At the LDA level, Mg6BiAs3 [Cm] shows an excess enthalpy over a mechanical mixture of P-3m1 Mg3Bi2 and P-3m1 Mg3As2 of 25.72 meV atom⁻¹.